DFT results

With GGA-PBE, we obtain for Ba2ZrFeO6 [Fm-3m] (under 6 GPa pressure) a calculated bandgap of 0.00 eV.